First-principles data

| Crystal | Case | Method | Remark | Stable charge with the Fermi level at the VBM of Si [e] | Stable charge with the Fermi level at the CBM of Si [e] |
|---|---|---|---|---|---|
| interstitial fluorine near the Si4O5N2/Si(001) heterointerface | 0.6 Å into the amorphous Si4O5N2 from interface 2, bonded to 1 Si at charge +1, bonded to 1 Si at charge -1 | DFT-HSE06 | one site in one model; shallow levels aren't counted; includes a wider rearrangement of the stack; its rebonding leaves an atom further out short of a bond | 1 | 0.00 |